Simulation summary

formula; symmetry; system; theory; remark; result
CaAu2Si2; Fmmm; -; DFT (LDA); -; D(E) averaged from about 0.4 eV below to about 0.4 eV above E_F 0.282 states/eV per atom
Ir2 Mn1 Ni6; P1̄, triclinic; (001) facet, 5.4-Å-thick slab; r2SCAN+rVV10; "not the ground state; doubtful: it includes the strain energy of another functional's geometry"; surface formation energy 2.83 J m-2
Al1 Cu1 Zn2; I4/mmm, tetragonal; -; PET-OMAD-S (machine-learned potential); -; compression modulus 114 GPa
Ge1 Si3; Pmmn, orthorhombic; (001) facet, d_slab = 10.9 Å, hydrogen termination; PET-OMAD-S (machine-learned potential); doubtful: the cell's symmetry or starting geometry may have kept it from a lower structure; surface formation energy with respect to the bulk and H₂ molecules 0.497 J m-2
CdI2-type silicon disulfide; P3̄m1, trigonal; Fe on the Si site, 1 out of 9; HSE06+D3(BJ); doubtful: it includes the strain energy of another functional's geometry; substitutional energy 1.36 eV
Au1 Cl1 Cs1 Rb1; R3m, rhombohedral; (112̄0) facet, 14.4-Å-thick slab; vdW-DF-cx; -; IP 4.12 eV
Ge1 Rh2 Zn1; P4/mmm, tetragonal; (110) facet, 8.5-Å-thick slab; hybrid DFT (HSE06); -; computed band gap E_g 0.00 eV
Ba2Pd3AuSn4; P-4m2; neutral Sn vacancy (site 2 of 3), 30-atom cell, from the pure elements; DFT (r2SCAN); -; defect formation energy 1.73 eV